compound & space group & case & functional & density of electronic states g(E) within roughly 0.4 eV on either side of the Fermi level [states/eV per atom] \\
\hline
monoclinic Ga6 N5 Sb1 & Pm & neutral vacancy on the gallium sublattice (VGa) (site 4 of 6), simulation box of 24 atoms & r²SCAN+SOC & 0.290 \\